Relaxed structures from a DFT study of interstitial H near the interface of SiO2 on Si(111)

They can include metastable forms and reference structures, such as a clean host or a free molecule. Learned potentials proposed many of the starting structures, and made any amorphous part.

A periodic cell (H13O170Si364, net moment 1 μB), relaxed in HSE06:
547
Lattice="11.5491 13.3358 0 -11.5491 13.3358 0 -0.2515 0.7446 30.4363" pbc="T T T"
Si -1.998 3.64 0.57
Si -1.996 16.951 0.566
Si -0.108 0.285 0.699
Si -5.951 10.343 0.685
Si -1.968 10.267 0.69
Si 1.852 10.281 0.748
Si 5.603 10.339 0.722
Si -3.919 13.54 0.677
Si -0.094 13.603 0.715
Si 7.619 13.558 0.701
Si 0.037 20.237 0.741
Si 3.755 20.268 0.726
Si -1.964 23.595 0.712
Si 1.842 23.615 0.732
Si 1.955 3.459 0.76
Si 0.025 6.916 0.76
Si 3.766 6.936 0.763
Si -7.772 13.729 0.806
Si 3.793 13.732 0.81
Si 1.963 16.785 0.752
Si -5.872 16.937 0.844
Si 5.676 16.938 0.844
Si -3.936 6.867 0.857
Si -3.924 20.197 0.88
Si -0.09 2.51 1.447
Si -3.968 9.179 1.356
Si 7.588 9.173 1.381
Si -9.702 12.521 1.448
Si -3.895 15.802 1.407
Si -0.082 15.834 1.446
Si 7.656 15.819 1.42
Si 1.897 5.727 1.493
Si -1.943 5.818 1.495
Si -7.801 9.153 1.509
Si -0.06 9.15 1.511
Si 3.752 9.156 1.544
Si -5.872 12.529 1.505
Si -1.996 12.473 1.505
Si 1.865 12.522 1.463
Si 5.681 12.529 1.533
Si 9.55 12.477 1.498
Si -1.928 19.137 1.488
Si 1.903 19.053 1.488
Si -0.056 22.47 1.509
Si -5.88 19.154 1.604
Si 5.66 19.16 1.586
Si -7.729 15.842 1.769
Si 3.824 15.842 1.776
Si -0.089 2.492 3.82
Si -1.978 5.807 3.845
Si -3.95 9.165 3.753
Si 7.608 9.159 3.774
Si -9.714 12.494 3.815
Si 1.845 12.498 3.832
Si 9.542 12.48 3.847
Si -3.908 15.806 3.793
Si -0.082 15.824 3.824
Si 7.639 15.814 3.803
Si -1.965 19.132 3.842
Si 1.863 5.776 3.855
Si -7.788 9.144 3.854
Si -0.084 9.147 3.856
Si 3.765 9.152 3.884
Si -5.87 12.498 3.855
Si -2.006 12.479 3.852
Si 5.684 12.498 3.881
Si 1.865 19.105 3.851
Si -5.87 19.155 3.929
Si 5.672 19.16 3.916
Si -0.079 22.472 3.853
Si -7.768 15.823 4.054
Si 3.784 15.824 4.062
Si -3.921 4.703 4.606
Si -0.072 4.695 4.641
Si -2.033 8.048 4.588
Si 1.84 8.016 4.618
Si -5.851 8.061 4.632
Si 5.705 8.057 4.643
Si -7.798 11.373 4.617
Si -3.943 11.368 4.603
Si -0.076 11.376 4.624
Si 3.756 11.382 4.649
Si 7.616 11.364 4.617
Si -1.999 14.705 4.622
Si 9.547 14.705 4.619
Si -3.91 18.03 4.602
Si 1.843 21.343 4.614
Si -2.02 21.371 4.599
Si -0.08 24.704 4.615
Si 3.769 4.72 4.732
Si -9.736 14.695 4.656
Si -5.812 14.7 4.671
Si 1.819 14.699 4.674
Si 5.738 14.704 4.686
Si -0.064 18.025 4.653
Si 3.77 18.057 4.735
Si -3.931 4.707 6.961
Si -0.087 4.699 6.984
Si -2.037 8.047 6.952
Si 1.834 8.026 6.967
Si 5.697 8.05 6.993
Si -5.86 8.054 6.987
Si -7.8 11.359 6.97
Si -3.947 11.368 6.959
Si -0.092 11.374 6.977
Si 3.755 11.375 7.004
Si 7.616 11.358 6.974
Si -9.737 14.685 7.005
Si -5.837 14.692 7.011
Si -2.011 14.703 6.982
Si 1.818 14.694 7.028
Si 5.713 14.695 7.026
Si 9.535 14.7 6.976
Si -3.92 18.037 6.958
Si -0.079 18.03 7.002
Si -2.018 21.369 6.967
Si 1.835 21.351 6.967
Si -0.093 24.699 6.967
Si 3.763 4.71 7.054
Si 3.763 18.047 7.059
Si -2.018 3.591 7.746
Si -0.107 6.935 7.725
Si -2.025 10.269 7.747
Si -7.788 13.577 7.749
Si 1.821 23.573 7.741
Si 1.826 3.579 7.769
Si -3.947 6.928 7.764
Si 3.766 6.941 7.773
Si 1.823 10.247 7.753
Si -5.867 10.273 7.771
Si 5.688 10.268 7.776
Si -3.923 13.578 7.776
Si -0.107 13.582 7.799
Si 3.765 13.597 7.795
Si 7.628 13.571 7.779
Si 11.438 13.573 7.782
Si -5.836 16.926 7.754
Si -2.012 16.925 7.763
Si 1.833 16.921 7.8
Si 5.709 16.928 7.769
Si -3.935 20.257 7.765
Si -0.091 20.259 7.764
Si 3.764 20.275 7.781
Si -2.01 23.588 7.765
Si -2.028 3.594 10.09
Si 1.819 3.576 10.105
Si -3.959 6.931 10.126
Si -0.115 6.941 10.07
Si 3.757 6.927 10.113
Si 1.808 10.238 10.102
Si -5.872 10.272 10.128
Si -2.039 10.28 10.104
Si 5.683 10.262 10.128
Si -7.797 13.562 10.1
Si -3.94 13.582 10.127
Si 7.609 13.567 10.127
Si 11.424 13.566 10.135
Si -5.836 16.921 10.093
Si -2.022 16.929 10.112
Si 1.828 16.923 10.145
Si 5.708 16.925 10.109
Si -3.942 20.26 10.124
Si -0.091 20.256 10.126
Si 3.754 20.262 10.125
Si -2.016 23.589 10.129
Si 1.804 23.561 10.092
Si -0.117 13.579 10.155
Si 3.757 13.594 10.159
Si 1.806 5.817 10.831
Si -7.772 15.802 10.803
Si -0.12 2.469 10.863
Si -2.021 5.823 10.864
Si 3.747 9.149 10.875
Si -3.945 9.163 10.904
Si -0.14 9.152 10.889
Si -9.737 12.439 10.861
Si -5.865 12.489 10.934
Si 1.819 12.451 10.89
Si 5.686 12.474 10.939
Si -3.928 15.8 10.903
Si -0.112 15.815 10.899
Si 3.78 15.844 10.895
Si 7.623 15.791 10.885
Si -5.87 19.136 10.889
Si 1.837 19.146 10.921
Si 5.666 19.136 10.907
Si -2.014 19.151 10.9
Si -3.937 22.488 10.909
Si -0.111 22.465 10.943
Si 3.743 22.487 10.872
Si -2.045 12.481 10.965
Si 9.504 12.462 10.962
Si -7.765 15.801 13.121
Si -0.125 2.465 13.2
Si -2.017 5.826 13.207
Si 1.786 5.822 13.164
Si 3.734 9.135 13.212
Si -0.179 9.151 13.246
Si -9.754 12.417 13.204
Si 1.809 12.43 13.235
Si -0.112 15.818 13.241
Si 7.63 15.782 13.231
Si 3.791 15.869 13.24
Si -5.89 19.118 13.24
Si 3.734 22.485 13.207
Si -3.949 9.168 13.263
Si -5.872 12.503 13.304
Si -2.072 12.496 13.34
Si 5.678 12.47 13.303
Si 9.47 12.464 13.336
Si -3.922 15.797 13.258
Si -2.011 19.149 13.251
Si 1.841 19.146 13.283
Si 5.652 19.124 13.263
Si -3.943 22.483 13.267
Si -0.129 22.453 13.319
Si -9.702 14.68 13.782
Si 1.859 14.698 13.833
Si -5.885 8.037 13.933
Si 1.773 8.048 13.925
Si -7.869 18.004 13.908
Si 7.625 18.019 13.922
Si -0.106 4.687 13.972
Si 5.669 8.021 13.956
Si 3.746 11.335 14.03
Si -7.805 11.356 14.004
Si 5.689 14.723 14.025
Si -3.931 18.022 13.983
Si -0.089 18.033 14.043
Si 1.843 21.369 14.049
Si -2.081 8.009 14.104
Si -0.15 11.368 14.059
Si -2.005 14.729 14.14
Si 9.54 14.702 14.107
Si -5.871 14.755 14.057
Si -2.067 21.337 14.125
Si -0.148 24.69 14.063
Si 7.557 11.329 14.188
Si -3.988 11.358 14.169
Si 3.738 18.059 14.182
Si -9.676 14.631 16.06
Si 1.903 14.675 16.112
Si -5.888 8.041 16.247
Si 1.728 8.059 16.244
Si -7.957 17.962 16.234
Si 7.641 17.981 16.235
Si -0.1 4.689 16.316
Si 5.625 7.963 16.277
Si -7.826 11.349 16.344
Si -3.907 17.998 16.317
Si 3.722 11.309 16.38
Si -0.201 11.358 16.422
Si 5.684 14.729 16.368
Si -5.889 14.819 16.429
Si -0.06 18.048 16.395
Si 1.857 21.381 16.4
Si -0.206 24.679 16.423
Si -2.129 7.945 16.501
Si 9.563 14.712 16.5
Si -1.966 14.759 16.542
Si -2.098 21.284 16.517
Si 7.493 11.282 16.614
Si -4.032 11.358 16.582
Si 3.738 18.075 16.625
Si 3.629 6.875 16.744
Si 1.724 3.401 17.04
Si -11.511 13.599 17.047
Si -7.794 13.589 17.008
Si 3.769 13.559 17.017
Si -4.142 6.779 17.142
Si -0.103 6.906 17.117
Si 1.742 10.254 17.066
Si 0.054 13.619 17.068
Si 1.791 16.783 17.145
Si -5.952 17.143 17.055
Si 1.758 23.624 17.082
Si -1.991 3.653 17.215
Si -6.001 10.162 17.246
Si 7.57 13.602 17.171
Si -3.976 13.671 17.179
Si 5.755 16.967 17.151
Si -4.097 20.135 17.209
Si -0.058 20.275 17.171
Si 5.51 10.067 17.307
Si -2.098 10.17 17.283
Si -1.972 17.031 17.302
Si 3.83 20.399 17.308
Si -2.088 23.49 17.305
H -7.901 13.599 18.483
H 3.716 13.6 18.495
O 1.539 3.001 18.648
O -10.98 13.799 18.607
O 0.589 13.771 18.633
O -6.144 17.817 18.562
O -4.667 6.455 18.697
O 1.686 10.225 18.697
O 1.532 16.317 18.723
O 1.691 23.695 18.715
O -4.117 13.837 18.813
O 7.407 13.824 18.797
O 6.097 17.208 18.756
O -4.489 19.849 18.811
O -1.846 3.888 18.851
O 5.259 9.726 18.924
O -6.274 9.861 18.864
O -2.045 9.955 18.926
O -1.853 17.295 18.933
O 4.134 20.807 18.905
O -2.018 23.267 18.951
Si 0.139 6.794 19.444
O 4.677 7.146 19.352
Si -5.87 19.173 19.406
Si 1.243 14.947 19.538
Si -10.339 14.992 19.498
Si 0.278 20.205 19.488
Si 6.536 18.498 19.642
H 1.161 5.796 19.83
Si -6.978 8.751 19.841
H 1.388 19.269 19.782
O -1.332 6.267 19.977
Si 4.677 8.641 20.001
O 0.583 8.242 20.072
Si 1.655 9.466 20.11
O 7.986 11.656 20.111
O -1.121 19.617 20.109
O 0.674 21.675 20.097
Si 1.671 22.958 20.141
Si -2.048 4.815 20.176
O -3.537 11.681 20.165
Si -3.488 13.287 20.176
Si 8.031 13.264 20.16
O -8.997 14.491 20.246
O -1.967 13.78 20.331
O 9.544 13.782 20.322
O 2.601 14.445 20.257
Si -1.865 18.179 20.302
O -3.638 4.886 20.44
O 3.16 8.977 20.428
Si -2.617 10.373 20.376
Si -2.609 23.719 20.382
O 3.194 22.589 20.518
O 0.12 1.934 20.653
O 0.191 15.192 20.726
O -3.414 18.293 20.714
O 5.306 18.698 20.688
O -6.207 18.614 20.882
O -5.983 8.509 21.119
O -3.527 9.243 21.073
O -3.476 22.577 21.126
O 1.211 10.572 21.199
O 1.178 24.043 21.219
O 5.579 8.643 21.355
O -1.403 10.656 21.381
O 7.213 13.793 21.412
O -4.303 13.86 21.41
Si -0.859 14.188 21.424
Si 10.649 14.256 21.392
O -1.43 24.095 21.391
O -1.413 4.191 21.505
O -6.756 14.756 21.529
O -1.091 17.468 21.52
H -3.689 18.764 21.51
O 4.798 14.761 21.57
Si 3.199 14.815 21.703
Si -8.354 14.851 21.674
O -0.101 12.846 21.904
O -0.12 26.284 21.92
Si -0.034 11.233 21.978
Si -0.069 24.674 22.003
Si -4.813 9.168 22.051
O 2.718 16.301 22.149
O -8.779 16.354 22.113
Si 6.844 9.23 22.178
Si 5.202 18.843 22.297
Si -5.493 14.249 22.384
Si 6.064 14.24 22.409
Si -6.322 18.857 22.451
O 1.494 7 22.62
O -5.215 10.63 22.615
O -1.484 15.084 22.627
O 10.011 15.14 22.597
O 1.397 20.116 22.571
O -4.896 6.094 22.675
O 6.519 10.71 22.711
Si -1.108 3.359 22.839
O -8.885 13.834 22.826
O 2.688 13.774 22.842
O -4.831 19.438 22.754
O 3.952 19.773 22.774
O 4.019 6.507 22.903
Si -1.019 16.63 22.883
H 0.603 20.513 22.926
H 0.696 7.39 22.976
O 5.138 17.449 23.114
O 0.441 3.398 23.188
O -5.937 12.999 23.271
O 5.607 13.021 23.339
O -6.423 17.494 23.295
O -4.427 8.405 23.445
O -4.934 15.373 23.383
O 6.656 15.374 23.375
O 0.467 16.622 23.441
Si 2.001 3.424 23.486
O 0.093 10.798 23.515
O -4.319 21.759 23.548
O 0.039 24.216 23.534
Si 2.048 16.697 23.577
Si 2.557 19.671 23.611
Si 2.581 6.411 23.663
Si -5.486 11.591 23.879
O 2.387 4.864 24.026
Si -4.498 6.893 24.005
Si 6.117 11.638 23.955
O -1.863 17.35 24.043
O -1.818 4.03 24.112
O 2.459 18.142 24.093
Si -4.435 20.247 24.095
Si 6.038 16.621 24.167
Si -5.506 16.582 24.254
Si 2.346 14.033 24.412
Si -9.252 14.094 24.391
O -3.093 6.339 24.621
O -9.159 15.686 24.631
O 0.819 13.626 24.686
O -10.77 13.66 24.674
O 2.503 15.611 24.681
O -3.051 19.643 24.689
O 4.892 11.05 24.82
O -6.713 11.088 24.791
O 7.265 17.414 24.817
Si 0.772 10.571 24.948
O -4.201 11.782 24.863
O 7.382 11.855 24.94
H -1.63 13.126 24.863
H 9.886 13.139 24.863
O -4.265 17.363 24.897
O 2.318 24.245 24.942
O 2.358 10.848 24.95
O 2.355 20.5 24.996
Si 0.738 23.953 24.952
Si -2.861 4.779 25.062
O 2.396 7.139 25.1
Si -2.834 18.066 25.084
O -5.685 19.971 25.1
O 5.83 19.961 25.054
O 0.614 9.021 25.323
O -8.222 13.283 25.331
O 0.59 22.394 25.295
O 3.365 13.216 25.354
O 5.1 16.173 25.398
O -6.43 16.082 25.474
Si 3.598 11.637 25.591
Si -7.986 11.7 25.57
Si -0.382 13.075 25.621
Si -0.414 26.443 25.619
O 0.051 11.552 26.006
O 0.031 24.927 26.027
Si 1.468 21.296 26.085
Si 1.488 7.95 26.152
Si -4.01 12 26.459
Si 7.576 12.032 26.533
O -2.406 4.672 26.611
O -2.327 17.954 26.611
Si 5.747 19.624 26.638
Si -5.788 19.606 26.681
O -2.605 11.337 26.919
O -4.062 13.564 26.856
O 7.554 13.592 26.915
O 10.968 14 26.943
O 0.352 7.155 27.008
O 8.973 11.338 26.959
O -0.54 13.95 26.957
Si -6.426 16.573 27.012
Si 5.114 16.603 26.954
O 5.802 18.067 27.045
O 0.345 20.491 26.955
O -5.752 18.044 27.061
O -4.501 7.049 27.171
O 2.49 8.607 27.242
O 3.795 11.432 27.184
O -7.774 11.484 27.163
O -4.471 20.339 27.208
O 2.472 21.936 27.182
O 4.393 6.82 27.296
O -5.18 11.259 27.257
O 6.397 11.297 27.324
O 4.373 20.163 27.253
O -7.899 16.648 27.633
O 3.648 16.654 27.605
O -0.596 3.171 27.828
O -0.919 9.402 27.808
O 5.934 15.502 27.788
O -3.024 15.74 27.79
O 8.493 15.806 27.85
O -0.897 22.724 27.818
Si -2.099 3.75 27.909
O -9.976 15.117 27.938
O -5.593 15.502 27.873
O -0.563 16.452 27.863
Si -2.07 17.02 27.91
O 4.93 9.237 28.048
O -6.672 9.253 28.028
Si 5.044 10.843 28.033
Si -6.532 10.856 27.996
Si -4.21 14.693 28.001
Si 7.324 14.738 28.021
O 1.611 15.077 27.957
Si 3.761 21.432 28.017
Si -0.024 1.673 28.055
O -2.079 7.081 28.11
Si -0.644 7.819 28.104
Si 3.792 8.099 28.054
Si -2.239 10.3 28.103
Si 0.015 14.955 28.074
O -2.052 20.397 28.131
Si -0.618 21.138 28.092
Si -2.216 23.618 28.123
O -3.457 22.58 28.25
Si -3.576 7.655 28.306
O -3.478 9.264 28.254
Si -3.548 20.973 28.33
Si -8.859 15.97 28.726
Si 2.72 15.964 28.72
O -2.295 4.477 29.347
O -2.304 17.749 29.341
O -0.457 1.081 29.493
O -2.079 11.114 29.483
O -6.476 11.37 29.516
O -4.145 14.056 29.478
O 7.34 14.109 29.501
O -0.424 14.36 29.507
O 0.042 20.962 29.547
O 3.389 21.018 29.52
O -2.067 24.425 29.506
O 1.99 3.815 29.605
O -0.001 7.652 29.565
O 3.42 7.695 29.558
O 5.063 11.352 29.553
O -8.047 14.906 29.645
O 3.549 14.92 29.65
O 2.008 17.14 29.6
O -4.268 7.251 29.689
H 1.616 10.986 29.693
O -4.249 20.586 29.712
H 1.592 24.32 29.677
H -6.287 17.709 29.802
H 5.263 17.692 29.801
